Computed values

Within PBE+D3(BJ), a 2D form of Bi2MnTe4 (bilayer, one layer rotated by 180°, Te directly above Bi) is found to have a net moment of 0.71 μB/atom.

Within LDA, a sheet of InGaS2 (two layers, turned 180°, S over S) (remark: doubtful) is found to have an electron affinity of 4.55 eV.

Within PBE+D3(BJ), a sheet of TlGaSeTe (two layers, turned 180°, Te over Ga) is found to have a lattice constant a of 4.066 Å, a mean distance to the nearest neighbour of 2.656 Å, a height between the outermost atoms of 13.68 Å and a spacing of the two layers' centres of 8.371 Å.

Within PBE+D3(BJ), a 2D form of Bi2S3 (2L, θ = 0°, S aligned over a deeper S atom) is found to have a binding energy of the two layers of 0.344 J/m².